First-principles data

formula; case; functional; remark; log10 k (Eyring, per bond, k in s⁻¹, 80 °C, 1 M preassociated etchant)
HF-induced splitting of Si(OSiH3)2Cl-OSiH3 (SiO2 model cluster) at its Si–O bond with H3O⁺ as co-reactant under aqueous conditions; 3 further explicit waters, etchant at 1 mol/L, its parts already together, associative path; ωB97M-V/C-PCM//B3LYP-D4; "this method missed its lab check; the change with temperature is unreliable"; -1.7